First-principles data

Within hybrid DFT (HSE06), an added F atom (bonded to 1 Si at 1.58 Å; 4.1 Å into the amorphous SiO2 from the interface) at a Si dangling bond (backed by three O) with added F (charge 0; 3.9 Å into the amorphous SiO2 from the interface) in a stack of SiO2 on Si(001) (model 3) (remark: one small model of the interface) is found to have a fluorine partial atomic charge (IAO scheme, ground state) of -0.55 e.